compound; symmetry; theory; remark; E_mix (ref. Ga2Se5 and Ga2S5, both C2/m) [meV atom⁻¹]
Ga2S2Se3; Cm; r2SCAN+D3(BJ); doubtful: the cell and its end members may not have kept one structure; 34.24
Ga2S3Se2; C2/m; LDA; doubtful: the cell and its end members may not have kept one structure; -0.078